DFT results

Within RPBE, Si substituting for Al at the coincidence interface of Al-terminated θ-CuAl2(001) with Ti(0001) (one solute atom per 1.08 nm², matched at 3:15 surface cells, rotated by 15°, Ti strained by 0.1% and -3.6%) (remark: not checked against measurements; an idealized interface, with no sites tried inside the Ti; the partner has distorted; may depend strongly on the coverage; the interface was relaxed in a higher electronic state; the solute relaxes over 1 Å off that site) is found to have a solute binding energy at the most stable site relative to a substitutional site in bulk CuAl2, negative if bound of -0.69 eV. Ni-for-Al substitution at the (211) twin boundary in θ-CuAl2 (Al substitutional site, 0.6 Å off the boundary plane, 1 solute/0.74 nm²) was studied in DFT (r2SCAN) (remark: not checked against measurements), where its solute segregation energy, referenced to a substitutional site in bulk CuAl2 (negative values favour segregation) equals -0.69 eV. nickel substituting for copper at the coincidence interface between Al-terminated θ-CuAl2(001) and O-terminated α-quartz SiO2(0001) (solute occupying an Cu site 2.1 Å from the interface plane, one per 1.08 nm², surface cells matched 3:5, rotated by 15°, SiO2 strained 3.5% and -0.4%) was studied in DFT (r2SCAN) (remark: not checked against measurements; an idealized interface, with no sites tried inside the SiO2; the partner has distorted), where its solute segregation energy, referenced to a substitutional site in bulk CuAl2 (negative values favour segregation) equals 0.05 eV.